Simulation summary

Compound & Space group & Functional & Remark & Result \\
\hline
CuSbS & Pnma, #62 & HSE06 hybrid DFT & - & calculated minimum direct energy gap 0.79 eV; calculated energy gap including spin-orbit interaction 0.66 eV; volumetric mass density 5.26 g cm⁻³; decomposition energy (negative if stable) 13 meV atom⁻¹ \\
Ba$_{6}$PtTi$_{5}$O$_{18}$ (barium platinum titanium oxide) & P3m1, #156 & r2SCAN meta-GGA & - & calculated minimum direct energy gap 2.45 eV \\
Cs$_{2}$Cd$_{2}$S$_{3}$ (cesium cadmium sulfide) & C2/m, #12 & HSE06+D3 & - & calculated minimum direct energy gap 2.55 eV; calculated energy gap including spin-orbit interaction 2.54 eV; volumetric mass density 4.65 g cm⁻³; decomposition energy (negative if stable) 26 meV atom⁻¹ \\
CaMo5O8 & P21/c & HSE06 hybrid DFT & - & calculated minimum direct energy gap 0.75 eV; volumetric mass density 6.78 g cm⁻³ \\
KSnSO$_{4}$F & P$\bar{1}$, #2 & PBE0 & - & calculated minimum direct energy gap 5.82 eV; calculated energy gap including spin-orbit interaction 5.79 eV; volumetric mass density 3.24 g cm⁻³; decomposition energy (negative if stable) 24 meV atom⁻¹ \\
TbNaGeO$_{4}$ & Pnma, #62 & HSE06 hybrid DFT & 4f levels left out & calculated minimum direct energy gap 5.61 eV \\
Tl3GdBr6 & C2 & HSE06 hybrid DFT & - & calculated minimum direct energy gap 4.06 eV \\
Li3GaF6 & R3 & HSE06 hybrid DFT & - & calculated minimum direct energy gap 9.46 eV \\